KRb₃Sn₂Zn₂ (Pm, #6) by DFT (r2SCAN) -> lattice constant a 6.826 Å, lattice constant b 6.612 Å, lattice constant c 7.156 Å
KNaLi2S2 (P4mm), Ba substituting for K, 1 in 4 by DFT (r2SCAN) -> lattice constant a 4.139 Å, lattice constant c 7.377 Å, mean distance from the doped site to its 9 nearest neighbours 3.286 Å, change in volume per atom 6.289 %
PdTe₄V (Cm, #8) by rVV10 -> lattice constant a 13.75 Å, lattice constant b 3.920 Å, lattice constant c 6.528 Å, density 6.941 g/cm³, mean distance to the nearest neighbour 2.701 Å, β of the conventional cell 114.7 °
h-Al₂Ti, cadmium-for-aluminum substitution (site 1 of 3), 1 in every 24 substituted by DFT (r2SCAN) -> lattice constant a 3.933 Å, lattice constant b 12.14 Å, lattice constant c 3.984 Å, mean distance from the doped site to its 12 nearest neighbours 2.850 Å, change in volume per atom 0.989 %